ordered Nb3Al0.5Ga0.5 in Pm-3, #200 by MS2 (remark: doubtful: it includes the strain energy of another functional's geometry) => mixing energy relative to Nb3Al and Nb3Ga in the Pm-3n structure -2.367 meV atom⁻¹